Simulation summary

compound, symmetry, case, functional, remark, result
non-crystalline Ga-Zn oxide of metal composition Ga:Zn = 5:1, -, "Ga atom (bonded to 5 O; 3.96 Å from the defect) at interstitial H (charge +1; as a hydroxyl; nearest metals Ga at 2.4 Å, Ga at 2.5 Å, Ga at 2.7 Å, Ga at 3.1 Å and Ga at 3.4 Å)", HSE06 on r²SCAN geometries, such values missed their lab check; a learned potential made the glass; includes a lasting rearrangement of the glass, C_Q (e²qQ/h) of ⁷¹Ga 18.4 MHz
indium phosphide InP, -, "beryllium-oxygen pair (Be_{In}–O_{P}), charge +2, Cs symmetry, local vibrational mode: the 8th highest of 8 found about its light atoms, in a phonon gap", r²SCAN, "its lab check passed, but had no case like this", ω_harm 214 1/cm; harmonic LVM frequency with the defect's ¹⁶O replaced by ¹⁸O 212 1/cm
CHCHCHCC on the (001) face of Al/Cu-terminated η2-CuAl in the b < c < a setting, -, -, RPBE//rev-vdW-DF2, the same calculation in rev-vdW-DF2 missed its lab check; the surface itself rearranges, ΔE_form (ref. CH4(g) and H2(g)) 8.49 eV
an O vacancy in amorphous InGaZnO4 (cooled at 270 K/ps), -, 168-atom sample no. 8, DD-PBE0 + transition-state theory with r²SCAN prefactors, a learned potential made the glass; not checked against measurements; corrected for the glass's own relaxation, "diffusion activation energy of the defect (charge state +2, 100–400 °C) 1.13 eV"
Mo, "Im-3m, No. 229", "ordered Rh-for-Mo substitution (1 per 16 Mo sites), neutral Mo15Rh cell of symmetry Pm-3m", GGA-PBEsol, -, lattice constant a_avg expressed for the parent unit cell 3.125 Å
W, Im-3m, "step along [0-11] (that of faces tilted towards (100)) on the (211) surface, unreconstructed, one layer high, from the vicinal (12 5 5) surface with terraces 15.5 Å wide", r²SCAN+rVV10 on rescaled PBEsol geometries, "run without spin, though a magnetic state lies lower; such dipoles came out smaller than the few measured ones", electric dipole moment of one repeat length of step (positive for work function change ΔΦ < 0) 0.243 D
the reaction Ir(hfac)(CO)* → Ir(hfac)* + CO* on Ir(100), -, hfac: hexafluoroacetylacetonate, harmonic transition-state theory on r²SCAN+rVV10//rev-vdW-DF2, "the same calculation in rev-vdW-DF2 missed its lab check on barriers; a bond is so stretched that an adsorbate may be little more than its pieces; the barrier may be far too high, as the path may not begin at the reactant's lowest pose", log₁₀ of the forward rate constant k_f (s⁻¹) at 200 °C 7.7; log₁₀ of the forward rate constant k_f (s⁻¹) at 300 °C 8.6; log₁₀ of the forward rate constant k_f (s⁻¹) at 400 °C 9.2
gaseous MoO2(CH3S)Cl, -, -, ωB97X-D3(BJ), -, permanent electric dipole moment (μ) 3.20 D
α-cristobalite SiO2(101) with 4.9 × 10¹⁴ Si-CH3 cm⁻², -, "etch step (*O)3Si(CH3) + HF(g) + HF(g) → (*O)2SiF(CH3) + *OH + HF(g) (HF breaking the Si-O back bond, with a second HF as the proton's relay), 1.63 nm² cell", r²SCAN+rVV10, not checked against measurements; a better way to the gas may need less, energy required to desorb the volatile reaction product 0.23 eV
"amorphous mixed oxide of indium, gallium and zinc in the atomic proportions 2:1:3", -, "In atom (neighbours O at 2.08, 2.21, 2.24 and 2.27 Å; H at 1.79 Å; nearest metal In at 3.31 Å; 1.79 Å from the defect) at an O vacancy holding one H (charge +1; as H on metal; the missing O was bonded to 3 In and 1 Zn; nearest metals In at 2.0 Å, Zn at 2.3 Å, In at 2.4 Å, In at 2.5 Å and Zn at 2.8 Å)", LAK ΔSCF on r²SCAN geometries, "not checked against measurements; a learned potential made the glass; without the cell's charged background, about 0.2 eV higher per unit of positive charge", In 3d core-level binding energy shift relative to the In average in the defect-free film 0.39 eV
ordered Hf0.5Zr0.5O2, "Pc, No. 7", "fluorine-tungsten pair (F_{O}–W_{Hf}), polar orthorhombic phase, Hf and Zr in alternate (001) planes, charge +1, spin 1, on the O site with 2 Hf and 1 Zr at a mean 2.11 Å, about C1 symmetry, nucleus: Hf with 7 O at 2.05 to 2.26 Å, 3.48 Å from the atom with the most spin", r²SCAN on HSE06 geometries, -, atomic spin population (Voronoi partitioning) 0.005 electrons
amorphous In2O3, -, "O atom (bonded to 3 In; 2.61 Å from the defect) at interstitial H (charge +1; as a hydroxyl; nearest metals In at 2.6 Å, In at 2.6 Å, In at 2.6 Å, In at 2.7 Å and In at 2.8 Å)", LAK on r²SCAN geometries, such values missed their lab check; a learned potential made the glass, NQCC C_Q for ¹⁷O 3.54 MHz
the reaction HI* → H* + I* on Al/Sc-terminated Al3Sc(111) precovered with 6.0 I per nm², -, 1.16 nm² cell, RPBE//rev-vdW-DF2, not checked against measurements, ΔE of reaction with adsorbates at infinite separation -0.51 eV
zinc tin oxide Zn2SnO4, "P4_122, No. 91", interstitial titanium, r²SCAN, the guest may have taken a host atom's site, "Q_Bader(Ti), q = +4 2.35 e"
self-trapped holes (a peroxide at charge +2) in amorphous Ga-Zn oxide (Ga:Zn = 1:1), -, "mean over sites at the top of the valence band, Fermi level at the conduction band minimum, against the perfect film", r²SCAN, "a learned potential made the glass; not checked against measurements, and a related check on crystals missed", formation energy in charge state +2 3.91 eV
"O-deficient, La-doped monoclinic ZrO2 (P21/c), 6.25% of cation sites holding La and 1.56% of O sites empty for charge neutrality", -, "clamped to the polar phase's (001) plane at -2% biaxial strain, in its own lowest orientation, one quasi-random Zr30La2O63 cell", DFT-LDA, not checked against measurements, relative energy (polar Pca2_1 film = 0) -2.0 meV per formula unit
4H-SiC, -, "beryllium-magnesium pair (Be_{Si}–Mg_{Si}), 4H polytype, charge 0, spin 1, on the hexagonal site of Si and the hexagonal site of Si, about C1 symmetry, nucleus: C with 3 Si at 1.86 to 1.90 Å, 5.52 Å from the atom with the most spin", DD-PBE0 on HSE06 geometries, may be spin-contaminated, isotropic ¹³C hyperfine coupling constant -12.3 MHz; dipolar ¹³C hyperfine coupling constant T (A∥ = a_iso + 2T) -8.48 MHz; atomic spin population (Voronoi partitioning) -0.179 electrons
gaseous SiHFClBr, -, name: bromochlorofluorosilane, binary-encounter-Bethe (BEB) theory on G0W0 levels//ωB97X-D3(BJ), not checked against measurements, electron kinetic energy at the ionisation cross-section peak (E_peak) 73 eV
(110) facet of NiF2, -, "reaction Ni* + 2 F* + Zn(C2H5)2(g) → Ni vacancy + NiF(C2H5)(g) + ZnF(C2H5)(g) at a top Ni atom (originally bonded to 5 F), 1.20 nm² cell", HSE06-D3(BJ)//r²SCAN+rVV10, r2SCAN+rVV10 missed its lab check on which materials etch; another spin state is close in energy, total reaction energy per atom removed 5.40 eV
the reaction Al(CH3)I2* → AlI2* + CH3* on Al-terminated D023-ZrAl3(110), -, -, rev-vdW-DF2, -, "breaking Al-C bond distance at the TS 2.52 Å; absolute value of the transition-state imaginary frequency, frozen slab 99 1/cm; net QTAIM charge on the adsorbate in the transition state -1.30 e; zero-point vibrational energy correction to the forward reaction barrier -0.02 eV"
the reaction CH3CHC* → CH2CHC* + H* on Si/Ti-terminated C54-TiSi2(131) (axes a < b < c), -, -, r²SCAN+rVV10//rev-vdW-DF2, not checked against measurements, ΔE of reaction with adsorbates at infinite separation 0.14 eV
"polar orthorhombic Pca21 phase of HfO2 in which lanthanum replaces 12.5% of the cations, filling consecutive cation planes normal to c one at a time, and 3.12% of the oxygen atoms are removed for charge balance", -, "stress-free, Hf28La4O62 cell", r²SCAN+rVV10, the polar phase is strongly distorted, theoretical density 9.888 g/cm³; effective phonon frequency of the polar modes 284 1/cm
amorphous Al2O3 bearing 7.2 OH groups per square nanometer, -, "C atom (in C16H41HfN4; bonded to 3 H and C; one of 8 alike) of reacted Hf(NEt2)4 (turned into C16H41HfN4 (with H from the slab, on O)), coverage 0.45 per nm²", PBEsol ΔSCF on r²SCAN+rVV10 geometries, "not checked against measurements; one small patch, and a learned potential made the glass; the surface is metastable, as it has a lower form; other products may be lower", core-level C 1s binding-energy shift (relative to C bonded to 3 H and C in gaseous Hf(NEt2)4) -0.14 eV
MoP, P-6m2, "Ag migration by the vacancy mechanism, on P's site, paired with a vacancy of P", r²SCAN, this method missed its lab check, activation energy for diffusion with a frozen-in vacancy concentration 1.75 eV
beta-Si3N4, P63/m, "C on N's site next to Mg on Si's site, charge 0, spin 1/2, on the N site with 3 Si at a mean 1.73 Å, about C1 symmetry, nucleus: N with 3 Si at 1.71 to 1.72 Å, 2.56 Å from the atom with the most spin", r²SCAN on HSE06 geometries, -, quadrupolar coupling constant C_Q for nitrogen-14 -1.80 MHz; atomic spin population (Voronoi partitioning) 0.046 electrons
amorphous In-Ga-Zn oxide (In:Ga:Zn = 4:1:1), -, "O atom (bonded to 4 In; to 3 In without the defect; 2.55 Å from the defect) at interstitial H (charge -1; as a hydroxyl; nearest metals Zn at 2.3 Å, In at 2.6 Å, In at 2.6 Å, Zn at 2.9 Å and In at 3.0 Å)", r²SCAN, "not checked against measurements; a learned potential made the glass; it may ionize in a larger cell; metals trap two of the electrons, and in HSE06 such forms are almost never as stable as charge +1; without the cell's charged background, about 0.2 eV higher per unit of positive charge; with the core hole its sign may differ", initial-state oxygen 1s core-electron binding energy minus its mean value in the film without defects -0.19 eV; initial-state O 1s core-level shift (CLS) from the same atom's binding energy in the pristine structure -0.01 eV
non-crystalline Ga-Zn oxide of metal composition Ga:Zn = 1:2, -, "Zn atom (bonded to 4 O; 3.40 Å from the defect) at interstitial H (charge -1; as a hydroxyl; nearest metals Zn at 2.2 Å, Zn at 2.4 Å, Zn at 2.4 Å, Zn at 2.4 Å and Zn at 2.7 Å)", LAK on r²SCAN geometries, "such values missed their lab check; a learned potential made the glass; metals trap two of the electrons, and in HSE06 such forms are almost never as stable as charge +1; includes a lasting rearrangement of the glass", QCC C_Q for Zn-67 -13.4 MHz
m-HfO2, -, "calcium-copper pair (Ca_{Hf}–Cu_{i}), in its lowest form at each charge", DD-r²SCAN, not checked against measurements, "(+/0) defect level above the top of the valence band 1.40 eV; pressure dependence of the (+1/0) level above E_V, d(E_T − E_V)/dP 3 meV/GPa; pressure coefficient of the depth of the (+1/0) charge transition level below the conduction band edge 5 meV/GPa"
"loss of one H atom from adsorbed NH2NH to the Pt(111) surface, leaving NHNH* and H*", -, -, harmonic transition-state theory on RPBE//rev-vdW-DF2, -, "log₁₀ of the forward rate constant k_f (s⁻¹) at 200 °C 4.6; log₁₀ of the forward rate constant k_f (s⁻¹) at 300 °C 6.1; log₁₀ of the forward rate constant k_f (s⁻¹) at 400 °C 7.2; log10(k_rev/s⁻¹) at 300 °C, per site at unit coverages 7.3"
the aqueous oxidation of the Ge-Ge bond of GeH(GeH3)(OH)-GeH3 (a cluster model of germanium) by H2SO5, -, "3 further explicit waters, etchant at 1 mol/L, its parts already together, multistep oxidation", ωB97M-V/SMD//B3LYP-D4, "this method missed its lab check; probably too high, as this functional overestimates saddles with a long O-O bond", "electronic energy of the third transition state relative to the separated reactants (2 Ge-O bonds form, Ge-Ge breaks and O-O breaks) 55.4 kJ/mol"
monoclinic ZrO2, -, "calcium-titanium pair (Ca_{Zr}–Ti_{Zr}), charge -1, spin 1/2, about C1 symmetry, nucleus: Ti with 6 O at 1.84 to 2.15 Å, part of the defect, 2.83 Å from the atom with the most spin", PBEsol on HSE06 geometries, transition-metal guests' couplings missed their lab check; this charge is never the stable one, ⁴⁷Ti Fermi contact term a_iso 1.64 MHz; A_dip(⁴⁷Ti) (A∥ = A_iso + 2A_dip) -0.22 MHz
"SiH(SiH3)2-H + F⁻ (aqueous Si-H cleavage, Si cluster model)", -, "no further explicit waters, etchant at 1 mol/L, associative path", LC-ωPBE-D3(BJ)/SMD//B3LYP-D4, "this method missed its lab check; no saddle was found, so a constrained structure stands in for it; with so few waters the separated reactants lie too high, so the etchant seems too reactive", G(TS1) − G(separated reactants) for Si–F formation at 25 °C 10.1 kJ mol⁻¹